Computed values

Calculations on HNEtMe adsorbed on α-quartz SiO2(0001) with 9.7 geminal silanols per nm² (molecular adsorbate, areal density 0.70 nm⁻²) with RPBE-D3//r²SCAN+rVV10 (remark: the same calculation in r2SCAN+rVV10 missed its lab check; at best metastable, as a reacted form is lower in r2SCAN+rVV10) yield an E_slab+ads − E_slab − E_ads,free of -0.71 eV.
With r²SCAN, we obtain for a Ga atom (bonded to 5 O; to 4 O without the defect; 2.45 Å from the defect) at interstitial H (charge -1; as a hydroxyl; nearest metals Ga at 2.4 Å, Ga at 2.4 Å, Zn at 2.6 Å, Zn at 3.1 Å and Zn at 3.1 Å) in glassy InGaZnO4 (remark: not checked against measurements; a learned potential made the glass; metals trap two of the electrons, and in HSE06 such forms are almost never as stable as charge +1; includes a lasting rearrangement of the glass; without the cell's charged background, about 0.2 eV higher per unit of positive charge; with the core hole its sign may differ) an initial-state Ga 1s core-level shift (CLS) from the mean Ga binding energy in the defect-free film of -0.41 eV and a ΔE_B(Ga 1s, initial state) with respect to the same site in the defect-free cell of -0.51 eV.